Calculated properties

compound  space group  system  functional  remark  result
N bulk diffusion in Mo (bcc)  -  -  DFT-r2SCAN  this method missed its lab check  migration barrier of the interstitial N 0.79 eV
the aqueous cleavage of the Si-N bond of Si(NHSiH3)(NH2)2-NH2 (a cluster model of silicon nitride) by HF2⁻  -  3 further explicit waters, etchant at 1 mol/L, associative path  LC-ωPBE-D3(BJ)/SMD//B3LYP-D4  this method missed its lab check; the change with temperature is unreliable; ωB97M-V's Si-N barriers are far below those from measured etch rates  per-bond log10 TST rate (rate in s⁻¹) for 1 M etchant at T = 80 °C 6.8
gas-phase ion-pair formation e⁻ + ZnH(vinyl) → ZnH⁺ + C2H3⁻ + e⁻  -  -  ωB97M-V//ωB97X-D3(BJ)  not checked against measurements  thermochemical threshold at 0 K 10.58 eV
iridium  No. 225  freestanding 2.22 nm (111) film, d = 10 ML, current parallel to [1-21], T = 300 K  RPBE on rescaled r²SCAN geometries  not checked against measurements  conductance per unit width in the ballistic limit 49.5 G₀/nm; specific ballistic conductance Gb/A 1.71 ×10¹⁵ S/m²; area-normalized ballistic conductance relative to bulk 0.866; conductivity normalised by its bulk value at the same constant τ 0.727
gaseous IrCp(SMe2)  -  name: (cyclopentadienyl)(dimethyl sulfide)iridium  PBE0-D3(BJ)//ωB97X-D3(BJ)  not checked against measurements; a ground state's spin is unsure  first vertical ionization energy 6.13 eV; adiabatic ionization potential 5.80 eV; E(neutral) − E(anion) with both at the neutral equilibrium geometry 0.01 eV; EA_adiab 0.61 eV
elementary step SiClF₃* → SiClF₂* + F* at the Ni/Si-terminated (111) surface of NiSi  -  -  harmonic transition-state theory on rev-vdW-DF2  this method missed its lab check on barriers; the saddle is mainly another motion than the bond's breaking  log10 kf(200 °C) in s⁻¹ 5.0; log10 kf(300 °C) in s⁻¹ 6.2; log10 kf(400 °C) in s⁻¹ 7.0; log10 of the backward rate constant in site⁻¹ s⁻¹ at 300 °C and unit coverages -3.3; log10 of the reaction probability per incident gas molecule at 300 °C -7.4
single gas-phase pair of neutral Mo and Hf atoms  -  most stable electronic state found within the spin-unrestricted approach  scalar-relativistic r²SCAN  -  ⟨S²⟩ value at R = 1.4 Å 0.00; ⟨S²⟩ value at R = 1.5 Å 0.00; ⟨S²⟩ value at R = 1.6 Å 2.00; ⟨S²⟩ value at R = 1.8 Å 2.01; ⟨S²⟩ value at R = 2 Å 2.09; ⟨S²⟩ value at R = 2.2 Å 2.34
bare Ru(0001)  -  reaction [C6H17N2Si]* + Ru(C6H6)(chd) → [C6H17N2Si]Ru(C6H6)* + chd (Ru(C6H6)(chd) = (benzene)(1,3-cyclohexadiene)ruthenium) at a full inhibitor layer of bis(dimethylamino)dimethylsilane (bound by SiMe2(NMe2)2 → SiC6H17N2* + ½ H2; 1.9 per nm²), 1.57 nm² cell, gas at 10 Pa  transition-state theory on rev-vdW-DF2//r²SCAN+rVV10  not checked against measurements; from a constrained structure, not a true saddle; the true top may be higher; with estimated vibrations  log10 of the surface reaction rate constant relative to the adsorbed state, k in s⁻¹, T = 250 °C -14.2
CHCC on the Co/Si-terminated (110) surface of CoSi₂  -  -  rev-vdW-DF2  -  q_Bader(ads) -1.64 e; adsorbate-induced work function change, one adsorbate per 1.21 nm² -0.10 eV; top harmonic vibrational frequency of the adsorbed species 3015 cm-1
amorphous SiO2 with 4.1 OH per nm²  -  reaction [C4H9O3P]H* + HfI4 → [C4H9O3P]HfI3* + HI at a full inhibitor layer of butylphosphonic acid (bound by BuPO3H2 + OH* → PC4H10O3* + H2O; 3.4 per nm²), 1.45 nm² cell  r²SCAN+rVV10  not checked against measurements; a chelated product may be lower; one patch of a glass that a learned potential made; the slab has a lower form  energy of the adsorbed products relative to the separated reactants -1.64 eV; reaction energy from the separated reactants to the separated products -1.08 eV
gas-phase reaction Rh(iPr-amd)(CO)2 → Rh(CO)2 + iPr-amd  -  iPr-amd: N,N'-diisopropylacetamidinato  a collision-limit estimate on PBE0-D3(BJ)  not checked against measurements  upper limit of log10 k∞ (k∞ in s⁻¹) at 200 °C -20.7; upper limit of log10 k∞ (k∞ in s⁻¹) at 300 °C -13.4; upper limit of log10 k∞ (k∞ in s⁻¹) at 400 °C -8.2
As in place of one Ti atom 4.2 Å below the TiN(100) surface  -  -  BEEF-vdW on rescaled rev-vdW-DF2 geometries  the same calculation in rev-vdW-DF2 missed its lab check on pure metals  reaction energy of As-for-Ti substitution by AsH₃ gas, with 3/2 H₂(g) and solid Ti as by-products 5.91 eV
the aqueous cleavage of the Ge-Ge bond of GeH(GeH3)(SiH3)-GeH3 (a cluster model of SiGe) by F⁻  -  3 further explicit waters, etchant at 1 mol/L, direct path with no adduct  r²SCAN-D4/SMD//B3LYP-D4  this method missed its lab check  free energy of the pre-reaction complex with respect to the isolated reactants at 25 °C 33.2 kJ mol⁻¹; intermediate free energy referenced to the free reactants (bond broken, entering group bonded to the centre, 25 °C) 139.2 kJ mol⁻¹; ΔG(separated reactants → TS2) for Ge–O bond formation with transfer of H at 25 °C 153.7 kJ mol⁻¹; relative Gibbs energy of the post-reaction complex (25 °C, separated reactants as zero) 76.8 kJ mol⁻¹
the reaction BC* → B* + C* on Al-terminated Al3Ti(110)  -  -  harmonic transition-state theory on r²SCAN+rVV10//rev-vdW-DF2  the same calculation in rev-vdW-DF2 missed its lab check on barriers; the surface itself rearranges; the saddle has no imaginary mode on a rigid slab  log10 of the backward rate constant in site⁻¹ s⁻¹ at 300 °C and unit coverages 8.8
gas-phase dissociative electron attachment e⁻ + ZrCpBr → ZrCp⁻ + Br  -  -  PBE0-D3(BJ)//ωB97X-D3(BJ)  not checked against measurements  thermochemical threshold at 0 K 4.25 eV
Ca+Ta co-substituted rocksalt GaN (cation-site fractions: 8.33% Ca, 4.17% Ta)  -  zero external stress, random alloy modelled by one Ga₄₂Ca₄Ta₂N₄₈ SQS  r²SCAN+rVV10  -  V/N_cation 19.71 Å^3
elementary step HCN* → CH* + N* at the Al/Co-terminated (110) surface of CoAl  -  -  harmonic transition-state theory on RPBE//rev-vdW-DF2  -  log10 kf(200 °C) in s⁻¹ -3.6; log10 kf(300 °C) in s⁻¹ -0.7; log10 kf(400 °C) in s⁻¹ 1.4; log10 of the backward rate constant in site⁻¹ s⁻¹ at 300 °C and unit coverages 0.0; log10 of the reaction probability per incident gas molecule at 300 °C -5.2
gaseous W(CO)2  -  name: dicarbonyltungsten  CCSD(T)//ωB97X-D3(BJ)  not checked against measurements  first vertical ionization energy 7.58 eV; E(neutral) − E(anion) with both at the neutral equilibrium geometry 1.72 eV; EA_adiab 1.79 eV; VDE of the anion 1.79 eV
bare Cu(111) surface  -  reaction [C2H2N3]* + HfCl4 → Cl* + [C2H2N3]HfCl3* at a full inhibitor layer of 1,2,4-triazole (bound by triazole → C2H2N3* + ½ H2; 5.4 per nm²), 1.48 nm² supercell  rev-vdW-DF2//r²SCAN+rVV10  not checked against measurements  energy of the adsorbed products relative to the separated reactants -0.84 eV
wurtzite GaN co-doped with Be on 2.08% of cation sites and O on 2.08% of anion sites  -  fully relaxed, single Ga₄₇BeN₄₇O SQS, single domain  DFT-r2SCAN  not checked against measurements  piezoelectric tensor component e33 0.75 C/m2; piezoelectric tensor component e31 -0.35 C/m2; piezoelectric tensor component e15 -0.25 C/m2; effective thin-film piezoelectric coefficient e31,f -0.53 C/m2
single Mn adatom supported on a WSe₂ monolayer sheet  -  -  transition-state theory on r²SCAN+rVV10  this method missed its lab check on barriers; only a scale, as the barrier is under 3 kT  surface-diffusion hop rate per path, lowest-barrier direction, 250 °C 2e+11 s⁻¹; surface-diffusion hop rate per path, lowest-barrier direction, 400 °C 3.8e+11 s⁻¹
adsorbate-free anatase TiO₂(101)  -  ordered monolayer of the thiol C8H18S (R-SH → RS* + H*, R = octyl, H* on a surface anion)  optB88-vdW on rev-vdW-DF2 geometries  this kind of calculation missed its lab check; at one density or more, protons moved, so the layer isn't quite the equation's product  most stable coverage by energy per molecule (among 2.58, 3.45 and 5.17) 2.58 molecules/nm²
β-Si3N4(0001) with 6.0 NH2 and 6.0 NH per nm²  -  band of the antisymmetric N-H stretch of NH2 bonded to Hf (one mode per cell) at the reacting site after the step N-HfCl3* + NH3 → N-HfCl2(NH2)* + HCl (earlier: HfCl4 binds at N-H and loses Cl as HCl), 1.5 nm² cell  rev-vdW-DF2  not checked against measurements; the product may have lower forms  infrared intensity I⊥ (per cell, field perpendicular to the surface plane) 0.1 km/mol
[Ni(OH)(H₂O)₅]⁺ in aqueous solution  -  octahedral, spin multiplicity 3  ωB97M-V/SMD//B3LYP-D4 with 12 explicit outer waters  -  average summed intrinsic atomic orbital charge of the outer-sphere waters 0.17 e
silicon-I  -  Ga_Si–Ga_Si center, charge -1, spin 1/2, about D3d symmetry, nucleus: Si with 4 Si at 2.35 to 2.36 Å, 7.61 Å from the atom with the most spin, mean of 6 alike  DFT-HSE06  -  ∫(ρ↑ − ρ↓) dV over the atom's Voronoi cell 0.006 electrons; p-orbital spin population in the atom's PAW sphere 0.003 electrons
a free-standing (001) film of 6 cation layers cut from β (C2/m) Ga2O3  -  indexed on a 12.2 × 3.0 × 5.8 Å cell, in-plane lattice relaxed, with areas as cut, bare  r²SCAN+rVV10  not checked against measurements  mean bond length in cation plane 1 from each surface, averaged over both sides 1.921 Å; mean bond length in cation plane 2 from each surface, averaged over both sides 1.918 Å; mean bond length in cation plane 3 from each surface, averaged over both sides 1.923 Å
formation of [MnF(H₂O)₅]²⁺ from [Mn(H₂O)₆]³⁺ and F⁻ in aqueous solution with release of H₂O  -  -  ωB97M-V/C-PCM//B3LYP-D4 with no outer waters  the same calculation in ωB97M-V/SMD missed its lab check  log stability constant (log₁₀ K) at 25 °C 36.4
monoclinic hafnium oxide  -  Auᵢ center, ground-state configuration in each charge state  DD-r²SCAN  not checked against measurements  defect relaxation volume in charge state +1 at EF = E_VBM 11.5 Å^3; relaxation volume for q = +1, EF at the CBM 12.7 Å^3; ∂E^f/∂ε_biax, (001) plane, tensile ε > 0, q = +1, EF = VBM -219 meV/%; dE_f/dε (uniaxial stress ∥ [100], tensile ε > 0, q = +1, EF = E_VBM) -41 meV/%
single lithium adatom on suspended monolayer MoSe₂ (1H polytype) without defects  -  adsorption configuration, supercell of 81 atoms excluding the adatom  HSE06+rVV10 on r²SCAN+rVV10 geometries  the spin state depends on the k-mesh  energy of the highest occupied state referenced to the atom-side vacuum level -3.87 eV; LUMO level, with the atom-side vacuum level as zero -3.49 eV
the gas-phase reaction WF3 → WF2 + F  -  -  RPBE//PBE0-D3(BJ)  spin-orbit coupling is treated only roughly; a ground state's spin is unsure  reaction enthalpy at 298 K 539.4 kJ mol⁻¹
the reaction SiBrI2* → SiI2* + Br* on Si-terminated NbSi2(10-12)  -  -  RPBE//rev-vdW-DF2  -  energy barrier for the surface reaction from the adsorbed initial state 0.29 eV
gas-phase dissociative ionization e⁻ + Si(allyl)(OMe)3 → Si(allyl)(OMe)2⁺ (rearranged) + OCH3 + 2 e⁻  -  -  r²SCAN-D4//ωB97X-D3(BJ)  not checked against measurements  thermochemical threshold at 0 K 10.89 eV